cubic Ce3FeIn (Pm-3m)
functional: GGA-PBEsol
theoretical electronic band gap: 0.0 eV

tetragonal VBAsO (P4/nmm)
functional: HSE06 hybrid DFT
theoretical electronic band gap: 0.0 eV